Computed values

LaYAgAl in No. 99 was studied in r2SCAN+SOC, where its E$_{f}$ equals -0.38 eV per atom.